compound & space group & functional & enthalpy of formation [eV per atom] & measured \\
\hline
RbMoO2F3 & Imma & r²SCAN & -2.69 & - \\
Mg2RhAl & P4mm & r²SCAN & -0.48 & - \\
La4IrCu3 & Pmm2, orthorhombic & r²SCAN & -0.33 & - \\
Ca2GaSnN & P21/m, monoclinic & r²SCAN & -0.78 & - \\
Rh2MnAl & P4/mmm, tetragonal & r²SCAN & -0.83 & - \\
Li4MgBr6 & Cc, monoclinic & r2SCAN+rVV10 & -1.65 & - \\
Ba8IrCu2 & C2/m & r2SCAN+rVV10 & -0.04 & - \\
Hf3TaFe4 & P4/mmm & r²SCAN & -0.11 & - \\
BI3 & P63/m, hexagonal & r2SCAN+rVV10 & -0.07 & formation enthalpy = -11.3 kcal/mol (hydrolysis solution calorimetry) \\
MgNiP2O7 & P-1 & r2SCAN+U & -2.48 & - \\
CuS & P63mc, hexagonal & r²SCAN & -0.26 & CuS (hexagonal, P63/mmc): formation enthalpy = -53 kJ/mol, or -0.275 eV/atom \\
Li2PdP2O7 & Imma & r²SCAN & -2.15 & - \\